DFT results

| formula | case | functional | remark | result |
|---|---|---|---|---|
| the reaction CH3NCH* → CH3N* + CH* on Si-terminated C49-TiSi2(021) (axes a < c < b) | - | harmonic transition-state theory on optB88-vdW//rev-vdW-DF2 | the same calculation in rev-vdW-DF2 missed its lab check on barriers | log₁₀ of the forward rate constant kf (s⁻¹) at 200 °C 6.2; log₁₀ of the forward rate constant kf (s⁻¹) at 300 °C 7.3; log₁₀ of the forward rate constant kf (s⁻¹) at 400 °C 8.2; log10 of the site-normalized backward rate constant in s⁻¹ at unit coverages, 300 °C -2.5 |
| diamond(100)-(2×1), with one H on each dimer atom | band of the C-H stretch of CH bonded to three C (mixed with the motion of the slab's own bonds; 16 modes per cell), 1.0 nm² surface cell | DFT-PBEsol | not checked against measurements; rough, from few k-points | per-cell infrared absorption intensity summed over x and y in the surface plane 380 km/mol |
| pristine Ru(0001) | reaction [C2H5O]* + HfCp(NMe2)3 → NMe2* + [C2H5O]Hf(C5H5)(NMe2)2 (HfCp(NMe2)3 = (cyclopentadienyl)tris(dimethylamido)hafnium) at a full inhibitor layer of ethanol (bound by EtOH → C2H5O* + ½ H2; 5.7 per nm²), surface cell area 1.57 nm² | rev-vdW-DF2//r²SCAN+rVV10 | not checked against measurements | reaction energy from the separated reactants to the adsorbed products -0.07 eV; overall reaction energy, separated reactants to separated products 0.07 eV |
| monoclinic P21/c Hf0.5Zr0.5O2 with 6.25% cation-site Cr doping and 1.56% of O sites vacant for charge compensation | cell and ions relaxed to zero stress, single Hf15Zr15Cr2O63 SQS cell | r²SCAN+rVV10 | - | mean Bader charge on Cr atoms 1.87 e; mean Bader charge on Hf atoms 2.72 e; mean Bader charge on Zr atoms 2.68 e; mean Bader charge on O atoms -1.34 e |